formula	symmetry	method	result
Mn3Fe8Si5	Pm-3m	DFT-LDA	magnetic moment per atom 0.6 μB/atom
TiTa2	I4/mmm	CHGNet 0.3.0 (machine-learned potential)	cell volume per atom 18 A^3/atom